SevenNet-0 (machine-learned potential) run on MnRh2In [P4/mmm], +2% biaxial strain in the (001) plane finished: E(ε) − E(0) = 4.559 meV atom⁻¹, mean in-plane normal stress in the tension-positive convention = 2.700 GPa
PET-OMAD-S (machine-learned potential) run on LaPd2Al2 [P4/nmm], +1.5% biaxial strain in the (001) plane, other dimensions held finished: E(ε) − E(0) = 5.176 meV atom⁻¹, mean in-plane normal stress in the tension-positive convention = 2.768 GPa
PET-MAD-S 1.6 (machine-learned potential) run on Pb3CdTe4 [R-3m], +2.4% biaxial strain in the (0001) plane, other dimensions held finished: E(ε) − E(0) = 10.16 meV atom⁻¹, mean in-plane normal stress in the tension-positive convention = 1.941 GPa
r2SCAN run on Hg3ZnSTe3 [R3m], +3.6% shear strain between [11-20] and [0001] finished: E(ε) − E(0) = 0.574 meV atom⁻¹, stress in shear = 0.330 GPa
PBEsol run on β-berlinite (AlPO4), -2% biaxial strain in the (0001) plane finished: E(ε) − E(0) = 4.338 meV atom⁻¹, mean in-plane normal stress in the tension-positive convention = -2.261 GPa
MACE-MPA-0 (machine-learned potential) run on AlB2-type TaB2 [P6/mmm], -1.5% biaxial strain in the (10-10) plane finished: E(ε) − E(0) = 7.634 meV atom⁻¹, mean in-plane normal stress in the tension-positive convention = -9.249 GPa
GFN1-xTB (tight binding) run on W [Pm-3n], +2% uniaxial strain along [111] finished: E(ε) − E(0) = 1.847 meV atom⁻¹, applied uniaxial stress (σ > 0 for tension) = 1.634 GPa
MACE-MPA-0 (machine-learned potential) run on SiO2 [P6_222], -2.4% uniaxial strain along [0001] finished: E(ε) − E(0) = 2.529 meV atom⁻¹, applied uniaxial stress (σ > 0 for tension) = -2.313 GPa
PBEsol run on HfSi4C4Sn [Cm], -1.5% biaxial strain in the (001) plane finished: E(ε) − E(0) = 5.609 meV atom⁻¹, mean in-plane normal stress in the tension-positive convention = -4.340 GPa
SevenNet-l3i5 (machine-learned potential) run on Ru2CuAl6 [C2/m], +2.4% uniaxial strain along [100], other dimensions held (remark: doubtful: it relaxed to a cell whose proportions differ from the given one's by over 8%) finished: E(ε) − E(0) = 4.896 meV atom⁻¹, applied uniaxial stress (σ > 0 for tension) = 4.502 GPa
SevenNet-0 (machine-learned potential) run on Cd4HgO5 [C2/m], +3.6% biaxial strain in the (001) plane, other dimensions held finished: E(ε) − E(0) = 27.72 meV atom⁻¹, mean in-plane normal stress in the tension-positive convention = 7.785 GPa
r2SCAN run on scheelite-type BaWO4 [I4_1/a], -3.6% uniaxial strain along [001] finished: E(ε) − E(0) = 4.564 meV atom⁻¹, applied uniaxial stress (σ > 0 for tension) = -2.224 GPa